amorphous Si<sub>2</sub>N<sub>2</sub>O with NH<sub>2</sub>, OH and NH surface densities of 1.7, 3.4 and 3.4 nm⁻², respectively, etch step (*O)SiF3 + HCl(g) → *OH + SiClF3(g) (HCl breaking the last Si-O back bond; once the site has reacted with 2 HF; the site also has a dative bond to *NH2), Si with initial-state bonds to F at 1.64, 1.64 and 1.67 Å, to N at 1.75 Å and to O at 1.77 Å, 1.77 Å bond cleaving, in a 1.18 nm² cell
functional: HSE06-D3(BJ)//r2SCAN+rVV10
remark: r2SCAN+rVV10 missed its lab check on barriers; a higher saddle may lie on the way; its edge-sharing tetrahedra may be unusually reactive; one patch of a glass that a learned potential made; one site of one small amorphous model; the by-product is still bonded; the reference surface relaxed to a lower form; the surface is metastable, as it has a lower form
reverse barrier (from the adsorbed products): 1.93 eV

clean Si(001)-(2×1), reaction InCl3(g) → InCl2* + Cl* (dissociative adsorption; the two halves go to neighbouring atoms of two dimers in one row) at whichever two nearby dimer atoms give the lowest path (bare Si and bare Si), surface cell area 2.36 nm²
functional: r2SCAN+rVV10
remark: this method missed its lab check on barriers; a barrierless path may exist; a higher saddle may lie on the way; a lower path may exist; a state with two lone dangling bonds may have a lower, spin-polarized form; its electronic state is in doubt; other bonds change too; the saddle covers only a later part of the step; the saddle covers only part of the step; the saddle may be that of another motion
reverse barrier: 0.47 eV